| compound | symmetry | functional | result | expt. |
|---|---|---|---|---|
| majindeite (Mg$_{2}$Mo$_{3}$O$_{8}$) | - | r2SCAN | mass density 5.42 g cm⁻³; decomposition energy ΔE$_{d}$ (compound minus competing phases) -57 meV per atom; crystal binding energy relative to isolated atoms 5.74 eV atom⁻¹ | - |
| MnPd$_{4}$ | I4/m | r2SCAN | mass density 10.69 g cm⁻³; decomposition energy ΔE$_{d}$ (compound minus competing phases) 9 meV per atom; crystal binding energy relative to isolated atoms 4.22 eV atom⁻¹; D(E$_{F}$) 0.97 per eV per atom | - |
| V5As4 | I4/m | r2SCAN | mass density 6.62 g cm⁻³; decomposition energy ΔE$_{d}$ (compound minus competing phases) 39 meV per atom; crystal binding energy relative to isolated atoms 4.46 eV atom⁻¹; D(E$_{F}$) 0.50 per eV per atom | - |
| Sr$_{6}$Cd$_{2}$As$_{2}$Te$_{5}$ | R$\bar{3}$m | r2SCAN+rVV10 | mass density 5.17 g cm⁻³; decomposition energy ΔE$_{d}$ (compound minus competing phases) 12 meV per atom; crystal binding energy relative to isolated atoms 3.81 eV atom⁻¹ | - |
| CuInSe2 | P-4m2 | r2SCAN+rVV10 | mass density 5.77 g cm⁻³; decomposition energy ΔE$_{d}$ (compound minus competing phases) -31 meV per atom; crystal binding energy relative to isolated atoms 3.58 eV atom⁻¹; D(E$_{F}$) 0.00 per eV per atom | CuInSe2 (I-42d): cohesive energy = 3.239 eV per atom (mass spectrometry); CuInSe2 (chalcopyrite, I-42d): density = 5.65 g/cm³ |
| La$_{6}$SnTe$_{7}$ | P$\bar{1}$ | r2SCAN+rVV10 | mass density 5.57 g cm⁻³; decomposition energy ΔE$_{d}$ (compound minus competing phases) 98 meV per atom; crystal binding energy relative to isolated atoms 5.00 eV atom⁻¹ | - |
| Cu$_{2}$WTe$_{4}$ | P$\bar{4}$2c | r2SCAN+rVV10 | mass density 6.99 g cm⁻³; decomposition energy ΔE$_{d}$ (compound minus competing phases) 46 meV per atom; crystal binding energy relative to isolated atoms 3.85 eV atom⁻¹ | - |
| ordered Fe$_{2}$Ge$_{0.5}$Si$_{0.5}$ | P4/nmm | r2SCAN | mass density 7.59 g cm⁻³; crystal binding energy relative to isolated atoms 4.54 eV atom⁻¹; D(E$_{F}$) 0.75 per eV per atom | - |
| LaCuTe2 | P3m1 | r2SCAN+rVV10 | mass density 6.27 g cm⁻³; crystal binding energy relative to isolated atoms 4.44 eV atom⁻¹ | - |
| Lu$_{2}$HgO$_{4}$ | C2/m | r2SCAN | mass density 10.39 g cm⁻³; decomposition energy ΔE$_{d}$ (compound minus competing phases) 17 meV per atom; crystal binding energy relative to isolated atoms 5.78 eV atom⁻¹ | - |
| Na$_{3}$C$_{2}$As | R$\bar{3}$m | r2SCAN | mass density 2.37 g cm⁻³; decomposition energy ΔE$_{d}$ (compound minus competing phases) 30 meV per atom; crystal binding energy relative to isolated atoms 3.89 eV atom⁻¹; D(E$_{F}$) 0.21 per eV per atom | - |
| LaIn$_{3}$ | Pm$\bar{3}$m | r2SCAN | mass density 7.41 g cm⁻³; decomposition energy ΔE$_{d}$ (compound minus competing phases) 10 meV per atom; crystal binding energy relative to isolated atoms 3.37 eV atom⁻¹; D(E$_{F}$) 0.58 per eV per atom | - |